Simulation summary

We ran r2SCAN on a (102)-oriented surface of MnFe [P4/nmm] and found that its WF is 4.4 eV.